## rock-salt LiF(100)/tetragonal BaTiO₃(110) stack, coincidence cell 2
r²SCAN+rVV10 results
W_sep: 0.483 J/m^2
minimum atom–atom distance between film and substrate: 1.96 Å
interface dipole potential step ΔV: -0.145 eV